Calculated properties

According to DFT (r2SCAN), Ag2SOH2 (Pmn2_1) has an orientationally averaged effective hole mass (harmonic average) of 0.776 mₑ. At the HSE03+SOC level, Ba2Ta2O7 (C2/m) shows a calculated smallest direct gap of 5.825 eV.